formula, space group, system, method, remark, highest optical phonon frequency at Γ [cm^-1]
InGaSe2, -, "sheet, +4.8% biaxial strain in its plane", DFT (PBEsol), without LO-TO splitting, 246
HfTiO4, Pc, "-2.4% biaxial strain in the (001) plane, other dimensions held", DFT (PBEsol), without LO-TO splitting, 814
ZrNbN2, P-6m2, -, PET-OMat-S (machine-learned potential), without LO-TO splitting, 632
CdBrI, -, two-dimensional structure, DFT (PBE), without LO-TO splitting, 153